BEEF-vdW on rescaled rev-vdW-DF2 geometries predicts that a layer of atomic N on the Rh(111) surface (10.6 N atoms/nm²) (remark: the same calculation in rev-vdW-DF2 missed its lab check on pure metals; metastable, as a structure with two adatoms bonded lies lower) has a mean adsorption energy per N atom (N taken from gaseous NH3 minus 3/2 H2, negative if exothermic) of 1.26 eV. RPBE on rescaled rev-vdW-DF2 geometries gives a layer of atomic N on the Mo(110) surface (10.7 N atoms/nm²) (remark: the same calculation in rev-vdW-DF2 missed its lab check on pure metals) a mean adsorption energy per N atom (N taken from gaseous NH3 minus 3/2 H2, negative if exothermic) of -0.14 eV. r2SCAN+rVV10 on rescaled rev-vdW-DF2 geometries gives a layer of atomic N on the W(110) surface (5.3 N atoms/nm²) (remark: the same calculation in rev-vdW-DF2 missed its lab check on pure metals) a mean adsorption energy per N atom (N taken from gaseous NH3 minus 3/2 H2, negative if exothermic) of -1.05 eV. BEEF-vdW on rescaled rev-vdW-DF2 geometries predicts that a layer of atomic N on the Ru(0001) surface (10.5 N atoms/nm²) (remark: the same calculation in rev-vdW-DF2 missed its lab check on pure metals; metastable, as a structure with two adatoms bonded lies lower) has a mean adsorption energy per N atom (N taken from gaseous NH3 minus 3/2 H2, negative if exothermic) of 0.65 eV.